Computed values

PET-MAD-S 1.6+D3(BJ) (machine-learned potential) gives Cs3Rb2Ca2As3 in Imm2, orthorhombic a formation energy of -0.73 eV/atom.
SevenNet-0 (machine-learned potential) predicts that Ba2TiNbO6 in P4/mmm, tetragonal has a formation energy of -2.97 eV/atom.
DFT (PBE) gives Cu2InAlO4 in C2/m, monoclinic a formation energy of -1.51 eV/atom.
TPSS gives Sn2GeSeTe2 in P3m1, trigonal (remark: doubtful: it includes the strain energy of another functional's geometry) a formation energy of -0.29 eV/atom.
DFT (PBEsol) gives CsRbCu2O4 in Amm2, orthorhombic a formation energy of -1.05 eV/atom.
PBE+D3(BJ) predicts that a sheet of InSbSeTe2 in R3m, rhombohedral (1 ML) has a formation energy of -0.13 eV/atom.
DFT (r2SCAN) predicts that alumotantite (AlTaO4) has a formation energy of -3.21 eV/atom.
DFT (PBE) gives CsKBr2 in R-3m, rhombohedral a formation energy of -1.84 eV/atom.